Formula	Symmetry	Method	Average DOS within approximately ±0.4 eV of the Fermi level [states/eV per atom]
In2Sc6O	#225	WC	1.047